Simulation summary

According to r²SCAN, Os diffusion by exchange with a vacancy in dimolybdenum carbide (Pbcn) (on the Mo site, paired with a V_Mo, axes a < c < b) (remark: not checked against measurements; activation energies built on it missed their lab check) has a migration barrier (within the (010) plane) of 2.82 eV, a upper bound on the migration barrier (in all three dimensions) of 2.91 eV and a top of the highest hop in which the guest moves (above the lowest guest-vacancy pair) of 2.54 eV.
At the optB86b-vdW on r²SCAN geometries level, Mo diffusion by exchange with a vacancy in palladium silicide (P-62m) (occupying the Pd lattice site, associated with a missing Pd atom) (remark: not checked against measurements; activation energies built on it missed their lab check) shows a migration barrier (along [001]) of 1.50 eV, a upper bound on the migration barrier (in all three dimensions) of 1.73 eV and a top of the highest hop in which the guest moves (above the lowest guest-vacancy pair) of 1.50 eV.